Simulation summary

rev-vdW-DF2 predicts that an ordered monolayer of the phosphonic acid C8H19O3P (R-PO(OH)2 → RPO3* + H2, R = octyl) on adsorbate-free Ni(111) surface (1-molecule cell, 3.85 molecules/nm²) (remark: this kind of calculation missed its lab check; such tilts were far too large) has a tilt of the tails from the surface normal of 47 degrees.